Computed values

Within r2SCAN meta-GGA, tetragonal TiCoIn5 (No. 123) is found to have a maximum spin moment within an atomic sphere of 1.12 μB.